Compound & Space group & Case & Functional & Result \\
\hline
MoCu3 & Fm-3m, #225 & at the lattice parameters of TiCu3 & TM & electronic DOS in a window of about ±0.2 eV centered on the Fermi energy 0.737 states/eV per atom; mean Fermi velocity ⟨v_F⟩ 2.680 10⁵ m/s \\
RuCo2Ni2Si10 & R3m, #160 & -3.6% biaxial strain parallel to (0001) & MACE-MPA-0 (machine-learned potential) & average volume per atom 13.2 Å³ per atom \\
Mg2In2S3Te2 & P-3m1, #164 & - & rev-vdW-DF2 & E_form -0.86 eV/atom \\
Sc5HfLi4 & P4/mmm, #123 & at the lattice parameters of Sc5HfCu4 & r²SCAN & stiffness matrix element C33 93.12 GPa; stiffness matrix element C44 39.26 GPa; Poisson's ratio from the Hill-averaged bulk and shear moduli 0.341; longitudinal sound speed in the polycrystalline material 5.316 km/s; polycrystalline transverse sound velocity 2.613 km/s; Debye temperature Θ_D from the average sound velocity 332.1 K \\
Pb7SnS6Se2 & C2/m, #12 & - & HSE06 & unit-cell edge length a 14.07 Å; b-axis length 4.239 Å; cell parameter along the c axis 14.70 Å; density 7.382 g cm⁻³; avg. NN distance r_NN 2.966 Å; cell angle beta (conventional cell) 100.1 deg \\
Pt2Ni3B2 & C2/m & at 4.5 GPa & PBEsol & average volume per atom 10.2 Å³ per atom \\
CuAgSe3 & C2, #5 & - & PBEsol & average volume per atom 20.8 Å³ per atom \\
AgAlGeO4 & I-4, #82 & +2.4% biaxial strain parallel to (001) & HLE17 & calculated energy band gap 1.85 eV \\